{"formula": "clean, 2×1-reconstructed (001) face of silicon", "case": "band of the antisymmetric Ge-H stretch of GeH2 bonded to Ge and Si (one mode per cell) at the reacting site after the step Ge2H6(g) → Ge2H5* + H* (at neighbouring atoms of two dimers in one row (bare Si and bare Si)), 2.4 nm² cell", "xc": "rev-vdW-DF2", "remark": "the product may have lower forms", "avg. bond length (stretching bonds) [Å]": 1.541}
{"formula": "α-cristobalite SiO2(101) slab bearing 4.9 single silanols (≡Si-OH) per square nanometer of surface", "case": "band of the O-H stretch of weakly hydrogen-bonded OH bonded to Si (one mode per cell) at the reacting site before the step O-H* + Ru(EtCp)(dmpd) → O-Ru(EtCp)* + Hdmpd (dmpd = 2,4-dimethylpentadienyl), 1.6 nm² cell", "xc": "DFT-PBEsol", "avg. bond length (stretching bonds) [Å]": 0.985}
{"formula": "β-Si3N4(0001) with NH2 and NH coverages of 6.0 and 6.0 nm⁻²", "case": "band of the symmetric C-H stretch of CH3 bonded to Si (2 modes per cell) at the reacting site after the step N-H* + SiMe2(NMe2)2 → N-SiMe2(NMe2)* + HNMe2, 1.5 nm² cell", "xc": "DFT-PBEsol", "remark": "the product may have lower forms", "avg. bond length (stretching bonds) [Å]": 1.104}